Compound; Case; Functional; Remark; Result
amorphous InGaZnO4 with 6.9 OH per nm²; "O atom (in C5H8InO3; bonded to C and In; one of 2 alike) of the adsorbed product of the step O-In(acac)2* + H2O → O-In(OH)(acac)* + Hacac (earlier: In(acac)3 binds at O-H and loses acac as Hacac), coverage 0.86 per nm²"; PBEsol ΔSCF on r2SCAN+rVV10 geometries; "its lab check passed, but had no case like this; one small patch, and a learned potential made the glass; the surface is metastable, as it has a lower form; the product may have lower forms"; "core-level O 1s binding energy (from the vacuum level of the adsorbate-free surface, calibrated to one measured line) 536.65 eV; core-level O 1s binding-energy shift (relative to the substrate's own line) 2.01 eV"
0.25 ML O(fcc)/Ir(111)-(2×2); "O atom (bonded to H and O, and to Ir of the surface; donating an H bond to O) of intact adsorbed H2O2, θ = 0.98 nm⁻²"; RPBE ΔSCF on r2SCAN+rVV10 geometries; at best metastable, as a reacted form is lower; core-level O 1s binding energy (from the Fermi level, calibrated to one measured line) 533.14 eV
(-111)-oriented monoclinic HfO2 after surface hydroxylation (2.3 × 10¹⁴ terminal and 2.3 × 10¹⁴ bridging OH groups/cm²); "O atom (in ClOS; bonded to S, and to Hf of the surface) of reacted SOCl2 (split into ClOS (on Hf and O) and Cl (on Hf)), θ = 0.76 nm⁻²"; PBEsol ΔSCF on r2SCAN+rVV10 geometries; "its lab check passed, but had no case like this; other products may be lower"; "core-level O 1s binding energy (from the vacuum level of the adsorbate-free surface, calibrated to one measured line) 537.84 eV; core-level O 1s binding-energy shift (relative to the substrate's own line) 2.49 eV"
hydroxylated wurtzite ZnO(0001), with 5.6 bridging OH per nm²; "surface O atom (bonded to H and 3 Zn; level with the adsorbate-free surface's top heavy atom) beside the adsorbed product of the step OH* + aniline → NHPh* + H2O, coverage 0.92 per nm²"; r2SCAN ΔSCF on r2SCAN+rVV10 geometries; "the slab has an unscreened polarization field; the slab's own field lowers the top's lines by roughly 0.2 eV against the substrate's; the product may have lower forms"; "core-level O 1s binding energy (from the vacuum level of the adsorbate-free surface, calibrated to one measured line) 534.27 eV; core-level O 1s binding-energy shift (relative to the substrate's own line) 1.00 eV; initial-state part of the O 1s shift (relative to the substrate's own line) 0.04 eV"
(101) surface of α-cristobalite SiO2 with a single-silanol density of 4.9 nm⁻²; "O atom (in C4H13HfN2O; bonded to H and Hf; accepting an H bond from O) of the adsorbed product of the step O-Hf(C5H5)(NMe2)2* + H2O → O-Hf(NMe2)2(OH)* + CpH (earlier: HfCp(NMe2)3 binds at O-H and loses NMe2 as HNMe2), θ = 0.61 nm⁻²"; r2SCAN ΔSCF on r2SCAN+rVV10 geometries; "its lab check passed, but had no case like this; the product may have lower forms"; "core-level O 1s binding energy (from the vacuum level of the adsorbate-free surface, calibrated to one measured line) 537.49 eV; core-level O 1s binding-energy shift (relative to the substrate's own line) -0.48 eV; initial-state part of the O 1s shift (relative to the substrate's own line) -0.36 eV; final-state (screening) part of the O 1s shift (relative to the substrate's own line) -0.12 eV"
a-Al2O3 (7.2 OH/nm²); "surface O atom (bonded to Al, and to Mo of the adsorbate; 2.1 Å below the adsorbate-free surface's top heavy atom) beside intact adsorbed MoF6, θ = 0.90 nm⁻²"; r2SCAN ΔSCF on r2SCAN+rVV10 geometries; "its lab check passed, but had no case like this; one small patch, and a learned potential made the glass; the surface is metastable, as it has a lower form; includes a rearrangement of the slab; at best metastable, as a reacted form is lower; a bond of the surface opens"; "core-level O 1s binding energy (from the vacuum level of the adsorbate-free surface, calibrated to one measured line) 536.68 eV; core-level O 1s binding-energy shift (relative to the substrate's own line) 0.64 eV; initial-state part of the O 1s shift (relative to the substrate's own line) 1.48 eV; final-state (screening) part of the O 1s shift (relative to the substrate's own line) -0.84 eV"
Ru(0001), with a quarter layer of O in hcp hollows (2×2); "O atom (in O2; bonded to O, and to Ru of the surface) of reacted O3 (split into O (on Ru) and O2 (on Ru)), coverage 0.99 per nm²"; RPBE ΔSCF on r2SCAN+rVV10 geometries; other products may be lower; core-level O 1s binding energy (from the Fermi level, calibrated to one measured line) 530.47 eV
Si0.5Ge0.5(100), with OH on each dimer's Si and H on its Ge, on alternate sides of the row; "surface O atom (bonded to H and Si, and to Mo of the adsorbate; 0.1 Å below the adsorbate-free surface's top heavy atom) beside intact adsorbed MoO2Cl2, coverage 0.82 per nm²"; HSE06 ΔSCF on r2SCAN+rVV10 geometries; "its lab check passed, but had no case like this; one random arrangement of the alloy; at best metastable, as a reacted form is lower"; core-level O 1s binding energy (from the vacuum level of the adsorbate-free surface, calibrated to one measured line) 537.28 eV